Relaxed structures from a DFT study of these cases:
- Nb in place of one Pd atom in the top plane of the Pd(111) surface
- Nb in place of one Pd atom 2.3 Å below the Pd(111) surface
- Nb in place of one Pd atom 4.5 Å below the Pd(111) surface

They can include metastable forms, forms that only their symmetry keeps from distorting, and reference structures, such as a clean host or a free molecule. Many lattices were held, and may come from another functional. Learned potentials proposed many of the starting structures, and made any amorphous part.

A slab (1 Nb and 53 Pd atoms), relaxed in rev-vdW-DF2 with the first 18 atoms held:
54
Lattice="8.2915 0 0 -4.1457 7.1806 0 0 0 24.8" pbc="T T F"
Pd 0 1.596 5.5
Pd 2.764 1.596 5.5
Pd 5.528 1.596 5.5
Pd -1.382 3.989 5.5
Pd 1.382 3.989 5.5
Pd 4.146 3.989 5.5
Pd -2.764 6.383 5.5
Pd 0 6.383 5.5
Pd 2.764 6.383 5.5
Pd 1.382 0.798 7.757
Pd 4.146 0.798 7.757
Pd 6.91 0.798 7.757
Pd 0 3.191 7.757
Pd 2.764 3.191 7.757
Pd 5.528 3.191 7.757
Pd -1.382 5.585 7.757
Pd 1.382 5.585 7.757
Pd 4.146 5.585 7.757
Pd 0 0 10.012
Pd -1.381 2.394 10.004
Pd 1.379 2.394 10.004
Pd 4.145 2.393 10.006
Pd -2.763 4.788 10.004
Pd 0 4.787 9.986
Pd 2.762 4.789 10.004
Pd -1.383 7.179 10.004
Pd 1.382 7.179 10.004
Pd -0.001 1.596 12.269
Pd 2.761 1.594 12.258
Pd 5.528 1.595 12.258
Pd -1.38 3.99 12.252
Pd 1.379 3.99 12.252
Pd 4.145 3.991 12.258
Pd -2.765 6.382 12.269
Pd -0.001 6.379 12.251
Pd 2.763 6.383 12.269
Pd 1.379 0.797 14.528
Pd 4.144 0.797 14.526
Pd 6.91 0.797 14.528
Pd -0.001 3.193 14.523
Pd 2.762 3.192 14.527
Pd 5.527 3.192 14.527
Pd -1.382 5.584 14.523
Pd 1.379 5.584 14.523
Pd 4.144 5.587 14.528
Nb 4.146 2.393 16.549
Pd 2.784 0.045 16.806
Pd 5.506 0.045 16.807
Pd 8.291 0 16.786
Pd 1.431 2.389 16.806
Pd 6.859 2.389 16.807
Pd 2.791 4.746 16.806
Pd 5.498 4.746 16.807
Pd -0.001 4.787 16.772

A slab (1 Nb and 53 Pd atoms), relaxed in rev-vdW-DF2 with the first 18 atoms held:
54
Lattice="8.2915 0 0 -4.1457 7.1806 0 0 0 24.8" pbc="T T F"
Pd 0 1.596 5.5
Pd 2.764 1.596 5.5
Pd 5.528 1.596 5.5
Pd -1.382 3.989 5.5
Pd 1.382 3.989 5.5
Pd 4.146 3.989 5.5
Pd -2.764 6.383 5.5
Pd 0 6.383 5.5
Pd 2.764 6.383 5.5
Pd 1.382 0.798 7.757
Pd 4.146 0.798 7.757
Pd 6.91 0.798 7.757
Pd 0 3.191 7.757
Pd 2.764 3.191 7.757
Pd 5.528 3.191 7.757
Pd -1.382 5.585 7.757
Pd 1.382 5.585 7.757
Pd 4.146 5.585 7.757
Pd 0 0.002 10.003
Pd 2.766 0 10.012
Pd 5.526 0.001 10.012
Pd -1.38 2.394 10.003
Pd 1.381 2.394 10.003
Pd 4.146 2.391 10.012
Pd -2.762 4.785 10.003
Pd 0 4.785 10.003
Pd 2.762 4.785 10.003
Pd 0.001 1.594 12.262
Pd 2.782 1.584 12.289
Pd 5.51 1.585 12.289
Pd -1.382 3.988 12.262
Pd 1.383 3.988 12.262
Pd 4.146 3.989 12.253
Pd -2.764 6.381 12.253
Pd 0 6.402 12.29
Pd 2.765 6.381 12.253
Pd 1.415 0.794 14.51
Pd 6.877 0.794 14.51
Pd 0 3.189 14.508
Pd 2.781 3.161 14.511
Pd 5.51 3.161 14.511
Pd -1.366 5.611 14.511
Pd 1.367 5.611 14.511
Pd 4.146 5.582 14.487
Nb 4.146 0.795 14.586
Pd 2.765 4.783 16.746
Pd 5.526 4.783 16.746
Pd 4.146 7.173 16.745
Pd 2.779 0.003 16.773
Pd 5.514 0.004 16.773
Pd 1.38 2.389 16.778
Pd 4.146 2.372 16.774
Pd 6.911 2.389 16.777
Pd 0 4.779 16.778

A slab (1 Nb and 53 Pd atoms), relaxed in rev-vdW-DF2 with the first 18 atoms held:
54
Lattice="8.2915 0 0 -4.1457 7.1806 0 0 0 24.8" pbc="T T F"
Pd 0 1.596 5.5
Pd 2.764 1.596 5.5
Pd 5.528 1.596 5.5
Pd -1.382 3.989 5.5
Pd 1.382 3.989 5.5
Pd 4.146 3.989 5.5
Pd -2.764 6.383 5.5
Pd 0 6.383 5.5
Pd 2.764 6.383 5.5
Pd 1.382 0.798 7.757
Pd 4.146 0.798 7.757
Pd 6.91 0.798 7.757
Pd 0 3.191 7.757
Pd 2.764 3.191 7.757
Pd 5.528 3.191 7.757
Pd -1.382 5.585 7.757
Pd 1.382 5.585 7.757
Pd 4.146 5.585 7.757
Pd -1.382 2.394 10.007
Pd 1.382 2.394 10.007
Pd 4.146 2.394 10.003
Pd 0 4.805 10.03
Pd 2.765 4.786 10.003
Pd 5.527 4.786 10.003
Pd -4.146 7.18 10.007
Pd -1.366 7.172 10.029
Pd 1.366 7.172 10.03
Pd 0 1.595 12.257
Pd 2.777 1.572 12.26
Pd 5.514 1.572 12.26
Pd -1.368 4.012 12.26
Pd 1.368 4.012 12.26
Pd 4.146 3.989 12.254
Pd -2.737 6.382 12.259
Nb 0 6.382 12.285
Pd 2.737 6.382 12.259
Pd 1.379 0.798 14.51
Pd 4.146 0.788 14.486
Pd 6.912 0.798 14.51
Pd 0 3.187 14.511
Pd 2.766 3.191 14.506
Pd 5.525 3.191 14.507
Pd -1.374 5.588 14.486
Pd 1.374 5.588 14.486
Pd 4.146 5.58 14.506
Pd 1.383 2.391 16.773
Pd 4.145 2.393 16.778
Pd 6.907 2.391 16.773
Pd 0 4.785 16.764
Pd 2.766 4.782 16.778
Pd 5.525 4.782 16.778
Pd -1.381 7.176 16.764
Pd 1.381 7.177 16.764
Pd 4.145 7.174 16.772
